HSE06 run on cubic zinc(II) selenide, substitutional Rh on the Zn site (remark: less sure for a partly filled d or f shell; the host's gap may be too narrow) finished: transition level above valence band (+1/0) = 0.27 eV, transition level below conduction band (+1/0) = 2.15 eV, transition level above valence band (0/-1) = 1.85 eV, transition level below conduction band (0/-1) = 0.57 eV